Simulation summary

According to ωB97M-V/C-PCM//B3LYP-D4, the aqueous cleavage of the Si-N bond of Si(OSiH3)(NH2)2-NHSiH3 (a cluster model of silicon oxynitride) by water (helped by NH3) (3 further explicit waters, etchant at 1 mol/L, associative path) (remark: this method missed its lab check; in ωB97M-V/SMD it lies below a neighboring minimum, so is no barrier from that side) has a free energy of the hydrogen-transfer transition state TS2 with respect to the isolated reactants at 25 °C of 52.5 kJ/mol, a ΔG(separated reactants → H-transfer TS3) at 25 °C of 53.6 kJ/mol and a relative Gibbs energy of TS5 (H transfer, 25 °C, separated reactants = 0) of 51.2 kJ/mol.
At the optB88-vdW//rev-vdW-DF2 level, the BHF$_2$ adsorbate on Pt(111) (remark: the same calculation in rev-vdW-DF2 missed its lab check on binding energies; some starts fell apart, so it may be short-lived) shows an adsorption free energy in the harmonic approximation at 200 °C and 10 Pa of 0.87 eV, an adsorption free energy in the harmonic approximation at 300 °C and 10 Pa of 1.07 eV and an adsorption free energy in the harmonic approximation at 400 °C and 10 Pa of 1.26 eV.
According to DFT (PBEsol), grain-boundary Ca in bcc Mo, S3 (112)[1$\bar{1}$0] symmetric tilt boundary (one impurity atom per 0.73 nm²) (remark: only its sign in r2SCAN was checked against measurements) has a change in ideal work of separation per segregant atom, Rice-Wang thermodynamic model, segregant remaining at its as-fractured site (negative if embrittling) of -3.53 eV.
According to rev-vdW-DF2, the reaction HI* → H* + I* on Si-terminated tetragonal WSi2(112) precovered with 14.5 O per nm² (1.24 nm² cell) (remark: the layer has a lower arrangement that the search missed; the barrier may be too high, as the path starts above the reactants' lowest state; the surface itself rearranges; the layer rearranges into a higher form than its reference, and a lower one may exist; may include a further rebuilding of the surface) has a breaking I-H bond distance at the TS of 1.80 angstrom, an imaginary frequency of the transition state (magnitude, rigid slab) of 358 cm⁻¹, a net atomic Bader charges summed over the adsorbate in the transition state of -0.04 e and a zero-point vibrational energy correction to the forward reaction barrier of -0.08 eV.
According to r2SCAN molecular dynamics, the recoil ejection of H3O from the surface of α-cristobalite SiO$_2$(101) with a single-silanol density of 4.9 nm⁻², plus 2.5 HCl/nm² (kick to the intact H$_3$O along the outward normal, no covalent anchoring, O sitting 0.99 Å lower than the highest atom, cell area 1.63 nm², 0 K) (remark: not checked against measurements) has a kinetic energy left in the outward centre-of-mass motion of OH$_2$(ClH) once free of the surface, estimated for a recoil of 1.77 eV of 0.09 eV, a kinetic energy left in the outward centre-of-mass motion of H$_2$O once free of the surface, estimated for a recoil of 3.284 eV of 1.47 eV, a kinetic energy left in the outward centre-of-mass motion of H$_2$O once free of the surface, estimated for a recoil of 5.474 eV of 3.58 eV and a kinetic energy left in the outward centre-of-mass motion of H$_2$O once free of the surface, estimated for a recoil of 9.124 eV of 7.09 eV.
At the r2SCAN meta-GGA level, an O atom (bonded to 1 Ga and 2 Zn; to 1 Ga and 3 Zn without the defect; 2.82 Å from the defect) at an O vacancy (charge 0; the missing O was bonded to 2 Ga and 1 Zn; nearest metals Zn at 1.5 Å, Ga at 1.6 Å, Ga at 1.8 Å, Ga at 3.1 Å and Ga at 3.3 Å) in amorphous gallium zinc oxide with an atomic Ga:Zn ratio of 2:1 (remark: not checked against measurements; a learned potential made the glass; with the core hole its sign may differ) shows an initial-state contribution to the O 1s binding energy shift from the average over O atoms in the defect-free film of -0.32 eV and an O 1s binding energy shift in the initial-state approximation, relative to the same atom without the defect of -0.20 eV.
According to DD-PBE0 on HSE06 geometries, substitutional B on the Si site paired with substitutional Al on the Si site (B$_{Si}$–Al$_{Si}$) in sinoite (Si$_2$N$_2$O) (charge state 0, total spin 1, approximate point group C1) has a total net spin on aluminum atoms of 0.00 electrons, a total net spin on boron atoms of -0.02 electrons, a total net spin on nitrogen atoms of 1.89 electrons, a total net spin on oxygen atoms of 0.13 electrons and a total net spin on silicon atoms of 0.00 electrons.
According to HSE06 hybrid DFT, interstitial Rh in monoclinic HfO2 (space group P21/c) (charge 0, spin 1/2, about C1 symmetry, nucleus: O with 3 Hf at 2.07 to 2.15 Å and 1 Rh at 2.30 Å, 2.3 Å from the atom with the most spin) (remark: this charge is never the stable one) has a principal component of A(¹⁷O) with the smallest absolute value of -32.1 MHz, a ¹⁷O principal hyperfine coupling constant (middle by magnitude) of -32.3 MHz, a ¹⁷O A-tensor eigenvalue of largest magnitude of -66.2 MHz and a core-polarization contribution to the ¹⁷O isotropic hyperfine coupling constant of 8.82 MHz.
At the RPBE//rev-vdW-DF2 level, the surface reaction SiHCl$_3$* → SiCl$_3$* + H* on the (110) face of CsCl-type RuSi with mixed Ru–Si termination and 2.1 preadsorbed C(CH2)3 per nm² (0.97 nm² cell, tmm: trimethylenemethane) (remark: a lower path may have been missed; any barrier to entering the layer is left out) shows a saddle-point energy with respect to the gaseous reactant of 0.77 eV.
According to r2SCAN+rVV10, WCl$_5$/Ni(111), clean surface (molecular adsorbate, areal density 1.20 nm⁻²) (remark: this method missed its lab check) has an E$_{ads}$ (negative for stable adsorption) of -4.11 eV.
According to RPBE on r2SCAN geometries, Li diffusion by exchange with a vacancy in cubic NiSi$_2$ (space group Fm$\bar{3}$m, No. 225) (Si-site substitutional–vacancy pair, vacancy also on the Si site) (remark: not checked against measurements; an upper bound; activation energies built on it missed their lab check) has a migration barrier in all three dimensions of 1.24 eV and a highest saddle-point energy for solute jumps, relative to the most stable solute–vacancy pair of 0.60 eV.
According to HSE06 on r2SCAN geometries, one excess W atom in hydrogenated a-SiN at 20 at.% H (net charge 0, mean of per-cell minimum-energy sites) (remark: not checked against measurements; the glass is a bond-switching model) has an insertion energy relative to an isolated W atom of -5.23 eV.
According to rev-vdW-DF2, an ordered monolayer of the phosphonic acid C10H6F17O3P (R-PO(OH)2 → RPO3H* + ½ H2, R = 1H,1H,2H,2H-perfluorodecyl) on (111) face of bare iridium (remark: this kind of calculation missed its lab check) has a packing density with the lowest energy per molecule among 2.24, 2.62 and 3.14 of 3.14 molecules/nm².
According to r2SCAN meta-GGA, N at an interstitial site (N$_{i}$) in cubic Ag (space group Fm$\bar{3}$m, No. 225) (energetically preferred site, N with 6 neighboring Ag) (remark: rough, from a coarse k-mesh) has a V$_{rel}$ of 8.1 Å^3.
At the r2SCAN+rVV10 level, the reaction GaCl(g) + H* → GaHCl* (insertion in a surface bond) at a surface N atom on AlN(000$\bar{1}$) covered with H (top layer 75% H-covered, surface cell of 1.00 nm²) (remark: charges from the smooth valence density) shows a total atomic charge from Bader analysis of the atoms that came from the gas, at the TS of 0.41 e and a total atomic charge from Bader analysis of the atoms that came from the gas, products adsorbed of 0.77 e.
According to RPA on r2SCAN's orbitals, an Li atom dissolved interstitially in amorphous TiSi$_2$O$_6$ (charge state +1, averaged over cells) (remark: not checked against measurements; a learned potential made the glass; from 1 of 2 cells) has a change from r2SCAN in the barrier to migrate 10 Å from the lowest site of -0.09 eV.
At the ωB97M-V//r2SCAN+rVV10 level, the reaction O-Zr(NMe2)3* + H2O → O-Zr(NMe2)2(OH)* + HNMe2 (co-reactant's ligand exchange; following O-H* + Zr(NMe2)4 → O-Zr(NMe2)3* + HNMe2; the grafted Zr is bonded to one O and two OH of the surface) on hydroxyl-terminated hexagonal La$_2$O$_3$(0001) with a surface OH density of 10.0 nm⁻² (surface cell area 1.20 nm²) (remark: r2SCAN+rVV10 missed its lab check on barriers; a higher saddle may lie on the way; the saddle covers only a later part of the step; the saddle covers only part of the step) shows an activation energy of the reverse reaction starting from the adsorbed products of 0.04 eV.
According to r2SCAN on HSE06 geometries, Au on Si's site in 3C-SiC (space group F-43m) (3C polytype, charge -2, spin 1/2, about Cs symmetry) has a total net spin on gold atoms of 0.22 electrons, a total net spin on carbon atoms of 0.70 electrons and a total net spin on silicon atoms of 0.08 electrons.
At the LC-ωPBE-D3(BJ)/SMD//B3LYP-D4 level, the aqueous cleavage of the Si-O bond of Si(OH)3-OH by water (helped by ethylenediamine) (plus 3 explicit H2O, etchant conc. 1 M, proceeding associatively on a path other than the lowest found) (remark: this method missed its lab check) shows a Gibbs free energy barrier at 25 °C (largest rise from the reactants or any preceding minimum) of 57.5 kJ/mol.
At the HSE06 on r2SCAN geometries level, an O atom (bonded to 3 Ga; 2.72 Å from the defect) at an O vacancy (charge +2; the missing O was bonded to 3 Ga; nearest metals Ga at 1.6 Å, Ga at 2.4 Å, Ga at 3.1 Å, In at 3.3 Å and Ga at 3.6 Å) in amorphous indium gallium oxide with an atomic In:Ga ratio of 1:5 (remark: such values missed their lab check; a learned potential made the glass; includes a lasting rearrangement of the glass) shows a NQCC C_Q for ¹⁷O of 5.73 MHz.
According to rev-vdW-DF2, trigonal HfS$_2$ (space group P$\bar{3}$m1, No. 164) (1T, tension along [10$\bar{1}$0], other stresses relaxed) has a true stress at 1% tensile strain of 1.33 GPa, a true stress at 2.5% tensile strain of 3.26 GPa, a true stress at 5% tensile strain of 6.24 GPa, a true stress at 7.5% tensile strain of 8.89 GPa, a true stress at 10% tensile strain of 11.2 GPa and a true stress at 12.5% tensile strain of 13.2 GPa.
According to RPBE, interstitial N next to a vacancy of Lu in LuSi (space group Cmcm) (in a hole beside the vacant site) (remark: not checked against measurements; probably only metastable against splitting into two defects) has a formation energy above that of the most favorable N site, at the Lu-rich extreme where the formation energy of a native defect falls to zero of 4.66 eV, a formation energy above that of the most favorable N site, at the Si-rich extreme where the formation energy of a native defect falls to zero of 0.86 eV and a formation energy relative to the most stable N site, at the midpoint of the chemical potential range of 2.40 eV.
According to HISS, V_O with added S near the a-Al$_2$O$_3$/a-InGaZnO$_4$ interface (0.4 Å deep in a-Al$_2$O$_3$, measured from interface 2) (remark: one site in one model; the defect moves or rebonds away from this site; includes a wider rearrangement of the stack; an unsure charge correction; its depth differs with its charge; the same calculation in HSE06 missed its lab check) has a (+6/+2) charge transition level above the VBM of amorphous InGaZnO$_4$ of 2.07 eV.
According to r2SCAN meta-GGA, a Zr monovacancy paired with substitutional Nb on the Zr site (V$_{Zr}$–Nb$_{Zr}$) in baddeleyite (ZrO$_2$) (minimum-energy configuration at every charge state) (remark: not checked against measurements) has a relaxation volume in charge state -4 with the Fermi level at the valence band maximum of 9.3 Å^3 and a charge-state -4 relaxation volume, Fermi level pinned to the conduction band edge of 8.9 Å^3.